| formula | symmetry | theory | result |
|---|---|---|---|
| pyrite-type MgSe2 | Pa-3 | an optimally tuned hybrid (PBE-based, with a spin-orbit correction) | calculated Eg^dir − Eg (optimally tuned hybrid) 0.20 eV |
| Ca3Ti2O7 | Cmc21 | an optimally tuned hybrid (PBE-based) | calculated Eg^dir − Eg (optimally tuned hybrid) 0.04 eV; tuned fraction of short-range exact exchange 25.6 %; quadratic spread of the Wannier function used to tune the functional 1.18 Å² |